Computed values

Formula	Symmetry	Method	Result
MnCoIrGa	#216	r²SCAN	first-neighbor distance r(Co–Ga) 2.57 angstrom; first-neighbor distance r(Mn–Co) 2.57 angstrom; first-neighbor distance r(Mn–Ir) 2.57 angstrom
SrYbI4	#10	r2SCAN+rVV10 shifted to the HSE06 gap	E_onset (direct absorption, α = 1/μm) 3.10 eV; computed offset of the absorption onset above the band gap 0.04 eV; E_onset (direct absorption, α = 10/μm) 7.00 eV; direct absorption coefficient at 589 nm 0.00 per μm; maximum theoretical PV efficiency for a 0.5-micrometer-thick absorber (direct absorption only) 3.5 %
YZr2NiCu2Al3	Amm2	r²SCAN	mean atoms-in-molecules (AIM) basin volume for Y 14.9 Å3; mean atoms-in-molecules (AIM) basin volume for Zr 15.6 Å3; mean atoms-in-molecules (AIM) basin volume for Ni 24.3 Å3; mean atoms-in-molecules (AIM) basin volume for Cu 22.4 Å3; mean atoms-in-molecules (AIM) basin volume for Al 12.7 Å3
K3Cu2Br7	#139	r2SCAN+U+rVV10	average volume per atom 28 Å^3/atom
VCuZn	I4mm	r²SCAN	first-neighbor distance r(Cu–Zn) 2.55 angstrom; first-neighbor distance r(V–Cu) 2.64 angstrom
Ba2AgSi3	#70	r²SCAN	single-crystal elastic constant C11 125 GPa; single-crystal elastic constant C12 27.7 GPa; single-crystal elastic constant C13 26.3 GPa; single-crystal elastic constant C22 125 GPa; single-crystal elastic constant C23 26.1 GPa; single-crystal elastic constant C33 90.2 GPa
WCr4Ru	F-43m	r²SCAN	DOS(E_F) 0.83 per eV per atom
LiSmGe2	#62	r²SCAN	single-crystal elastic constant C11 75.4 GPa; single-crystal elastic constant C12 41.7 GPa; single-crystal elastic constant C13 36.1 GPa; single-crystal elastic constant C22 160 GPa; single-crystal elastic constant C23 40.4 GPa; single-crystal elastic constant C33 126 GPa
Zr2In3	#83	r²SCAN	interband ε_2 at 0.5 eV 48; interband ε_2 at 0.75 eV 30; interband ε_2 at 1 eV 25; interband ε_2 at 1.25 eV 24; interband ε_2 at 1.5 eV 23; interband ε_2 at 2 eV 20
Sc5Rh6Sn	#65	r²SCAN	mean atoms-in-molecules (AIM) charge on Sc 1.58 e; mean atoms-in-molecules (AIM) charge on Rh -1.37 e; mean atoms-in-molecules (AIM) charge on Sn 0.33 e
MnAlB	#12	r²SCAN	single-crystal elastic constant C11 424 GPa; single-crystal elastic constant C12 32.5 GPa; single-crystal elastic constant C13 85.5 GPa; single-crystal elastic constant C22 240 GPa; single-crystal elastic constant C23 85.0 GPa; single-crystal elastic constant C33 269 GPa
Ba2Co(AsO4)2	P-1	r2SCAN+U	antiferromagnetic ordering temperature 0.42 K; mean-field ordering temperature 2.2 K; Weiss temperature θ_W -2.1 K; magnon energy bandwidth 0.39 meV; maximum magnon velocity 0.27 km s⁻¹
AsOF3	#1	r2SCAN+rVV10	mean atoms-in-molecules (AIM) charge on As 3.10 e; mean atoms-in-molecules (AIM) charge on O -1.12 e; mean atoms-in-molecules (AIM) charge on F -0.66 e
Sc12Ni6Pt	#204	r²SCAN	average volume per atom 19 Å^3/atom
BaGa2Se4	#97	r2SCAN+rVV10	bulk modulus 33 GPa
Ca2Ir2In3	#12	r²SCAN	5d orbital population per Ir atom (occupied states) 8.4; normalized first moment of the occupied Ir 5d projected density of states about E_F -2.10 eV; 5s orbital population per In atom (occupied states) 1.2; normalized first moment of the occupied In 5s projected density of states about E_F -5.87 eV; 5p orbital population per In atom (occupied states) 2.3; normalized first moment of the occupied In 5p projected density of states about E_F -2.97 eV